formula	case	functional	remark	¹⁷O quadrupolar coupling constant C_Q [MHz]	EFG tensor asymmetry
InGaZnO4 in the amorphous phase	O atom (bonded to 2 In, 1 Ga and 1 Zn; 2.45 Å from the defect) at an O vacancy holding one H (charge -1; as H on metal; the missing O was bonded to 2 In, 1 Ga and 1 Zn; nearest metals In at 2.1 Å, Ga at 2.1 Å, Zn at 2.2 Å, In at 2.3 Å and Zn at 3.3 Å)	DFT (r2SCAN)	such values missed their lab check; a learned potential made the glass; it may ionize in a larger cell; metals trap two of the electrons, and in HSE06 such forms are almost never as stable as charge +1	2.31	0.42